Computed values

According to DFT-PBEsol, TiZr3Cu2 (P4mm) has a V/N of 17.7 Å3/atom.

At the DFT-PBEsol level, MgAg2SiS4 (I-42m) (at 1 GPa) shows a V/N of 20.8 Å3/atom.

According to DFT-r2SCAN, Pt2AgGa2 (P-3m1) has a wavenumber of the lowest-lying optical phonon at the Brillouin zone centre (negative if imaginary) of 69.56 cm^-1.

According to r2SCAN+D3(BJ)-ATM, CsCaAt3 (P63/mmc) has a V/N of 49.1 Å3/atom.